First-principles data

At the r2SCAN+rVV10 level, MoPt3Se8 (#12) shows a calculated band gap of 0.00 eV. At the M06-SX level, Hg3STe2 (P3m1) (on the lattice of Cd3STe2) shows a calculated band gap of 0.00 eV.